Calculated properties

magnesium cluster containing 6 atoms, supported on tungsten(110), lowest in energy among the heaped or upright isomers / r2SCAN+rVV10 / shortest Mg-Mg distance within the cluster: 2.91 Å / shortest distance to a surface W atom: 2.80 Å / net Bader charge on the cluster: 5.41 e / net Hirshfeld spin moment on the cluster: 0.0 μB / adhesion energy against the free cluster frozen in this shape (positive if bound): 11.02 eV